Simulation summary

Task: estimate the DFT-PBEsol result for the (001) surface of tantalum titanium oxide Ta2TiO6 [P4_2/mnm, tetragonal] (thickness t = 4.4 Å).
Answer: specific surface energy 2.1 J/m^2

Q: What does DFT-r2SCAN give for Co4CuAgSn8 [C2/m]?
A: The cell volume per atom is 19 A^3/atom.

Task: estimate the DFT-r2SCAN result for the iron nitride FeN4 [P-1, triclinic].
Answer: magnetic moment per atom 0.0 μB per atom

Q: What does DFT-HSE06 give for the (110) surface of CaY2Au2CuIn3 [Amm2] (5.4 Å film) (remark: doubtful)?
A: The average DOS within approximately ±0.2 eV of the Fermi level is 0.572 states/eV per atom.

Q: What does DFT-HSE06 give for intermetallic Fe4NiAl3 [Cmmm, orthorhombic]?
A: The magnetic moment per atom is 1.3 μB per atom.

Q: What does DFT-PBEsol give for the (110) surface of C54 TiGe2 [Fddd] (4.3 Å film)?
A: The average DOS within approximately ±0.2 eV of the Fermi level is 0.525 states/eV per atom.

Q: What does DFT-HSE06 give for a neutral K monovacancy in KAsS3 [P2_1, monoclinic] (30-atom supercell, elemental reference states) (remark: doubtful: it includes the strain energy of another functional's geometry)?
A: The defect formation enthalpy ΔHf is 3.9 eV.

Q: What does DFT-HSE06 give for the (100) surface of lanthanum rhodium aluminum germanide La2RhAl4Ge2 [I4/mmm, tetragonal] (thickness t = 8.5 Å)?
A: The average DOS within approximately ±0.2 eV of the Fermi level is 0.381 states/eV per atom.

Q: What does DFT-r2SCAN give for intermetallic Rh5In6(001) [Immm, orthorhombic] (thickness t = 20.3 Å)?
A: The vacuum work function is 4.5 eV.

Q: What does SOGGA give for the (11-20) surface of potassium lanthanum bromide K3LaBr6 [R-3, rhombohedral] (thickness t = 8.2 Å)?
A: The calculated band-gap energy is 3.8 eV.

Task: estimate the rVV10 result for a nanosheet of Sn2HfS4Se2 [C2/m, monoclinic] (3 ML).
Answer: cleavage energy 0.4 J/m^2

Task: estimate the r2SCAN+rVV10 result for a nanosheet of La2GeI2 [P-3m1, trigonal] (2 ML).
Answer: cleavage energy 0.2 J/m^2

Q: What does DFT-PBEsol give for a Ga-for-vanadium substitution in lutetium vanadium oxide LuVO4 [C2/c, monoclinic] (substituted fraction x = 1/4)?
A: The M_tot per cell is 2 μ_B and the maximum site-projected spin moment is 0.300 μ_B.

Task: estimate the DFT-PBEsol result for a (010) film of Ir2Pt (about 12 Å thick, with Cu for the outermost Ir).
Answer: vacuum work function 5.1 eV

Q: What does DFT-r2SCAN give for the magnesium manganese germanide MgMnGe [P4/nmm, tetragonal]?
A: The magnetic moment per atom is 0.9 μB per atom.

Task: estimate the DFT-PBEsol result for intermetallic TiTa2W8(100) [C2/m, monoclinic] (thickness t = 15.6 Å).
Answer: vacuum work function 4.1 eV